{"formula": "luzonite Ga0.75Al0.25As", "sg": "P-43m", "case": "Na_Ga, ordered alloy", "xc": "r2SCAN meta-GGA", "distance from the Na atom to its nearest neighbour, As (charge 0) [Å]": 2.72, "displacement of the Na atom from the lattice site (charge 0) [Å]": 0.41, "distance from the Na atom to its nearest neighbour, As (charge -1) [Å]": 2.65, "displacement of the Na atom from the lattice site (charge -1) [Å]": 0.39}